* cyclo[CH(SiI3)CHCHCHCH](a) → Cp(a) + SiI3(a) step on a NiSi2(111) slab with Si termination: harmonic transition-state theory on r²SCAN+rVV10//rev-vdW-DF2 (remark: the same calculation in rev-vdW-DF2 missed its lab check on barriers; a lower path, on which other bonds change too, may exist) log10 of the forward rate constant in s⁻¹ (200 °C) -3.8, log10 of the forward rate constant in s⁻¹ (300 °C) -0.5, log10 of the forward rate constant in s⁻¹ (400 °C) 1.8, log10 of the backward rate constant in s⁻¹ (300 °C, per site at unit coverages) -5.1, log10 of the reaction probability per collision from the gas (300 °C) -4.8